Computed values

Q: What does PW6B95-D3(BJ)//ωB97X-D3(BJ) give for the formation of MoO(CH₃O)(OH)Br₂ from MoO₂Br₂ and CH₃OH via gas-phase addition (remark: not checked against measurements)?
A: The enthalpic barrier at 298 K from infinitely separated reactants along the singlet reaction path is 64.3 kJ mol⁻¹.

Task: estimate the DFT (r2SCAN) result for Sc2Pd (Fd-3m) (r2SCAN structure) (remark: it has a gap, or nearly one, in some functional, so may be no metal).
Answer: ρ₀λ product (constant mean free path approximation) 63.2 ×10⁻¹⁶ Ω m²

Task: estimate the rev-vdW-DF2 result for RuCp2 adsorbed on Ru(0001) precovered with 7.5 H per nm² (1.59 nm² cell).
Answer: Bader net charge Q_ads 0.09 e, ΔΦ_ads -1.32 eV and maximum harmonic vibrational wavenumber of the adsorbate 3156 cm^-1

Task: estimate the DFT (PBEsol) result for the band of the twist of BH2 bonded to Ge and Si (one mode per cell) at the reacting site after the step BH3(g) → BH2* + H* (at the two atoms of one dimer (bare Si and bare Ge)) on Si(001)-(2×1):H surface (termination intact outside the sites involved) (2.4 nm² cell) (remark: not checked against measurements; the product may have lower forms; rough, from few k-points).
Answer: IR intensity per cell summed over both in-plane directions 2.6 km/mol

Q: What does r2SCAN ΔSCF on HSE06 geometries give for an O atom (bonded to 2 Si at 1.62 Å with an angle of 123°; 5.8 Å into the amorphous SiO2 from the interface) in a stack of all-amorphous SiO₂-on-InGaZnO₄ stack (remark: atoms' shifts narrowly missed their lab check; one small model of the interface; includes this model's interface dipole)?
A: The O 1s core-electron binding energy shift (ΔCEBE), with the a-InGaZnO₄ interior average set to zero is 1.56 eV.

Q: What does PBE0-D3(BJ) give for gaseous Ca(EtCp)2?
A: The smallest Ca-C interatomic distance, central atom to ligand is 2.603 Å, the longest Ca-C bond length, centre to ligand is 2.618 Å, the IAO net atomic charge on the central calcium atom is 1.88 e and the Q_Bader of the central Ca is 1.50 e.

Q: What does DFT (r2SCAN) give for a Pt atom occupying a Si lattice site (Pt_Si) in alpha-quartz SiO₂ (#154) (net spin 1 μB at charge -3 and 0 μB at charge -4) (remark: one charge is never the lowest (negative U); an unsure charge correction; this method missed its lab check)?
A: The (3-/4-) transition level above the valence band is 6.33 eV and the (3-/4-) transition level below the conduction band is 0.28 eV.

Task: estimate the DFT (r2SCAN) result for Si-doped Σ13 (510)[001] symmetric tilt grain boundary in bcc Mo (substituting for Mo 1.3 Å from the boundary plane, one solute atom per 0.76 nm²) (remark: this method missed its lab check).
Answer: E_seg relative to a substitutional site in bulk Mo (negative if bound) -1.05 eV

Task: estimate the rev-vdW-DF2 result for Sb in place of one Ta atom in the top plane of the Ta(110) surface (remark: this method missed its lab check on pure metals).
Answer: ΔE_sub (Sb from SbH₃(g) − 3/2 H₂(g), Ta to Ta(s)) -3.20 eV and energy of the impurity at this site relative to the same kind of site 4.6 Å deep (negative means more stable here) -1.55 eV

Task: estimate the LC-ωPBE-D3(BJ)/SMD//B3LYP-D4 result for the breaking of the Si-O bond in a cluster model of SiO₂, Si(OSiH₃)₂F-OSiH₃, on reaction with NH₃ in the aqueous phase (3 further explicit waters, etchant at 1 mol/L, associative path) (remark: this method missed its lab check).
Answer: Gibbs free energy barrier at 25 °C (largest rise from the reactants or any preceding minimum) 73.0 kJ mol⁻¹ and decadic logarithm of the Eyring–Polanyi rate per bond in s⁻¹ at 25 °C with etchant at 1 mol dm⁻³ 0.0

Task: estimate the LAK ΔSCF on r2SCAN geometries result for a Zn atom (neighbours O at 1.96, 1.97, 1.97 and 2.38 Å; nearest metal In at 3.04 Å; 2.77 Å from the defect) at an O vacancy (charge +2; the missing O was bonded to 1 Ga and 2 Zn; nearest metals Zn at 2.2 Å, Ga at 2.5 Å, Zn at 2.8 Å, Ga at 3.1 Å and Ga at 3.5 Å) in amorphous InGaZnO₄ (a-InGaZnO₄) (remark: not checked against measurements; a learned potential made the glass; without the cell's charged background, about 0.2 eV higher per unit of positive charge).
Answer: Zn 2p core-level binding energy shift relative to the Zn average in the defect-free film 0.59 eV

Task: estimate the B2GP-PLYP-D3(BJ)//ωB97X-D3(BJ) result for GeHFCl⁺ formation from gas-phase GeH₂FCl (e⁻ + GeH₂FCl → GeHFCl⁺ + H + 2e⁻) (remark: not checked against measurements).
Answer: thermodynamic threshold energy at 0 K 11.90 eV

Q: What does harmonic transition-state theory on r2SCAN+rVV10//rev-vdW-DF2 give for the reaction PF2* → PF* + F* on Ir(111) (remark: the same calculation in rev-vdW-DF2 missed its lab check on barriers)?
A: The log10 of the forward rate constant in s⁻¹ at 200 °C is 2.0, the log10 of the forward rate constant in s⁻¹ at 300 °C is 3.9, the log10 of the forward rate constant in s⁻¹ at 400 °C is 5.2 and the log10 of the reverse rate constant in s⁻¹ at 300 °C, per site at unit coverages is 8.2.

Task: estimate the r2SCAN+rVV10 result for the reaction Si-H + H2O → Si-OH + H2 of one molecule with one Si-H bond in silicon-rich amorphous SiN:H network in which H makes up 13% of the atoms (Si₅₂N₅₆H₁₆ cell) (at the bond with the lowest transition state found) (remark: barely checked against measurements; the glass is a bond-switching model; probably about 0.2 eV too low, to judge by coupled cluster on molecules).
Answer: activation barrier ΔE‡ referenced to the molecule's most stable precursor state at the bond 0.67 eV

Q: What does HISS give for F on O's site in amorphous In-Zn oxide (In:Zn = 1:3) (at an O site originally bonded to Zn at 2.02 Å, In at 2.11 Å, In at 2.11 Å, In at 2.45 Å, Fermi level at the conduction band minimum, against ½F2 and ½O2) (remark: a learned potential made the glass; not checked against measurements; one site in one model)?
A: The energy required to form the defect in charge state +1 is -0.95 eV.

Task: estimate the DFT (LDA) result for Ba-doped rutile TiO₂ with 1 Ba replacing Ti and 2 interstitial H per 8 formula units (lowest arrangement found, stress-free, space group Cm, the ideal rutile cell's axes a ≤ b) (remark: the same calculation in r2SCAN+rVV10 missed its lab check; the rutile cell is partly reconstructed; undoped rutile TiO2 comes out much too soft).
Answer: soft-mode frequency along the a axis 254 cm^-1, b-axis soft-mode frequency 83 cm^-1, c-axis soft-mode frequency 228 cm^-1, fraction of the a-axis ionic permittivity due to the soft mode 0.26, b-axis soft-mode contribution normalized to the b-axis ionic dielectric constant 0.12 and fractional soft-mode contribution to ε_ion along c 0.12

Task: estimate the rev-vdW-DF2 result for the elementary step CH₄* + * → CH₃* + H* on θ-CuAl₂(001) with Al termination (remark: this method missed its lab check).
Answer: activation energy (E_a) relative to the adsorbed reactant state 1.43 eV and transition-state energy relative to the gas-phase reactant 1.31 eV

Q: What does optB88-vdW//rev-vdW-DF2 give for CHCHCCC(ads) on NiSi(111) with Ni/Si termination (remark: the same calculation in rev-vdW-DF2 missed its lab check)?
A: The E_form using CH₄ gas and H₂ gas as references is 7.03 eV.

Task: estimate the B2GP-PLYP-D3(BJ)//ωB97X-D3(BJ) result for the gas-phase dissociative ionization e⁻ + styrene → Ph⁺ + C2H3 + 2 e⁻ (remark: this method's mean absolute error is over its lab check's limit).
Answer: thermodynamic threshold energy at 0 K 13.12 eV

Task: estimate the r2SCAN+rVV10 result for atomic H adsorbed on hydroxylated monoclinic ZrO2(001), with 7.5 bridging OH per nm² (coverage 0.93 per nm²).
Answer: minimum H-O distance between adsorbate H and surface O 0.96 Å

Task: estimate the r2SCAN + a Boltzmann size-effect model result for cubic Au₂ScAl (#225) ((110) top surface, current along [1-10], single crystal with fully diffuse surfaces) (remark: not checked against measurements; its bulk resistivity comes from a calculation that missed its lab check; the phonons aren't converged; the lattice has imaginary phonons at 295 K in one or more functionals).
Answer: 295 K resistivity of a 5 nm-thick film 56.4 μΩ-cm, 295 K resistivity of a 10 nm-thick film 49.0 μΩ-cm and 295 K resistivity of a 20 nm-thick film 45.5 μΩ-cm

Task: estimate the transition-state theory on r2SCAN+rVV10 result for the reaction Si-O + H2O → Si-OH + H-O of one molecule with one Si-O bond in non-crystalline HfSiO₄ (at one 1.65 Å bond picked for a low transition state, with the attacked Si bonded to 4 O, and the leaving O to 1 Si and 2 Hf at angles of 102° and 127° to the bond) (remark: not checked against measurements; a learned potential made the glass; other bonds change too; the search is unsure in glasses with a metal; the highest of 2 saddles; rough, as the saddle's unstable mode wasn't resolved; the attacked bond doesn't fully break; a higher saddle may lie on the way; no tunnelling or back reaction).
Answer: log10 per-bond rate (s⁻¹, equilibrated with 1 bar of gas, 400 °C) 6.5 and log10 per-bond rate (s⁻¹, equilibrated with 1 bar of gas, 900 °C) 5.7

Q: What does PBEsol + non-self-consistent spin-orbit coupling on rescaled r2SCAN geometries give for a free-standing 0.71 nm thick (10-10) film of Os (P63/mmc) (6 atomic layers, both faces Os-terminated and cut 0.79 Å above the next layer, 300 K, current along [0001]) (remark: not checked against measurements; functionals differ widely on its moments)?
A: The width-normalized ballistic conductance at ΔE_F = -0.2 eV is 8.97 G₀/nm, the width-normalized ballistic conductance at ΔE_F = -0.1 eV is 10.8 G₀/nm, the width-normalized ballistic conductance at ΔE_F = +0.1 eV is 9.41 G₀/nm and the width-normalized ballistic conductance at ΔE_F = +0.2 eV is 8.55 G₀/nm.

Q: What does r2SCAN+rVV10 give for the reaction O-H* + MoO2Cl2 → O-MoO2Cl* + HCl at a full inhibitor layer of aniline (bound by aniline + OH* → C6H6N* + H2O; 4.5 per nm²) on amorphous Al₂O₃ surface bearing 7.2 OH groups per nm² (1.11 nm² cell) (remark: not checked against measurements; an unconfirmed saddle; one patch of a glass that a learned potential made; the slab has a lower form)?
A: The transition-state energy relative to the separated reactants is 1.52 eV and the ΔE‡ (from the adsorbed state) is 1.83 eV.

Task: estimate the scalar-relativistic r2SCAN result for a free pair of neutral oxygen and gold atoms (lowest electronic state found, relative to the separate atoms) (remark: not checked against measurements).
Answer: V(r = 1.8 Å) -2.588 eV

Q: What does HSE06 (relaxed in HSE06) give for oxygen vacancy (V_O) in amorphous gallium zinc oxide with Ga:Zn = 1:1 (162-atom sample no. 7) (remark: a learned potential made the glass; not checked against measurements; the RPA puts such levels lower in energy)?
A: The thermodynamic (+2/0) level measured downwards from the conduction band minimum, with the site optimized separately for each charge state is 0.14 eV.

Q: What does DFT (r2SCAN) give for a P vacancy defect (Vac_P) in zinc-blende InP (#216) (in its lowest form at each charge)?
A: The Ω_rel for q = +3 with E_F at the valence-band maximum is 28.7 Å³, the ΔV_rel (q = +3, E_F = E_C) is 69.7 Å³, the ∂E^f/∂ε_biax, (001) plane, tensile ε > 0, q = +3, E_F = VBM is -111 meV/% and the strain derivative of the defect formation energy under uniaxial tension along [110], charge state +3, Fermi level at the VBM is -55 meV/%.

Task: estimate the B2GP-PLYP-D3(BJ)//ωB97X-D3(BJ) result for the gas-phase dissociative electron attachment e⁻ + In(NCO)3 → In(NCO)2⁻ + NCO (remark: not checked against measurements).
Answer: thermodynamic threshold energy at 0 K 0.01 eV

Q: What does PBE0-D3(BJ)//ωB97X-D3(BJ) give for the gas-phase abstraction pathway from RhH(CO)₄ + H to Rh(CO)₄ + H₂ (remark: the same calculation in ωB97M-V missed its lab check on activation energies)?
A: The activation enthalpy at 298 K relative to the separated reactants on the doublet surface is -4.8 kJ mol⁻¹.

Task: estimate the LC-ωPBE-D3(BJ)/SMD//B3LYP-D4 result for the aqueous cleavage of the Si-O bond of Si(OCH2CH3)3-OCH2CH3 by acid hydrolysis with H3O⁺ (3 further explicit waters, etchant at 1 mol/L, associative path) (remark: this method missed its lab check; probably too high, as the hydronium must stay beside the bond).
Answer: Gibbs free energy barrier at 25 °C (largest rise from the reactants or any preceding minimum) 86.4 kJ mol⁻¹ and decadic logarithm of the Eyring–Polanyi rate per bond in s⁻¹ at 25 °C with etchant at 1 mol dm⁻³ -2.4

Task: estimate the TASK result for an S vacancy with added 2 F near the interface of amorphous SiO2 on monolayer MoS2 (1.5 Å into the monolayer MoS2 from interface 1) (remark: one site in one model; shallow levels aren't counted; a nearby site is lower; a lower state of another sort isn't counted; the defect moves or rebonds away from this site; includes a wider rearrangement of the stack).
Answer: thermodynamically stable charge state for a Fermi energy at the VBM of single-layer MoS₂ 0.00 e and stable charge state with the Fermi level at the conduction band minimum of monolayer MoS₂ -1 e

Q: What does r2SCAN+rVV10 give for one H2O molecule in amorphous hydrogenated silicon carbide (a-SiC:H) containing 42 at.% hydrogen (Si₄₀C₄₄H₆₀ model) (at one cell's bottleneck, in a ring of 9 Si and 9 C atoms, centred 1.56 Å from the nearest atom of the undisturbed glass, closest contact H to H 1.46 Å, at the transition state) (remark: the glass is a bond-switching model; a lower path may be missing)?
A: The highest harmonic frequency of the guest (host atoms fixed) is 3790 cm^-1, the ω_harm of the guest (2nd highest mode, fixed host) is 3440 cm^-1, the ω_harm of the guest (3rd highest mode, fixed host) is 1590 cm^-1, the 4th highest harmonic vibrational wavenumber of the guest in the rigid glass is 710 cm^-1, the 5th highest harmonic vibrational wavenumber of the guest in the rigid glass is 470 cm^-1 and the 6th highest harmonic vibrational wavenumber of the guest in the rigid glass is 410 cm^-1.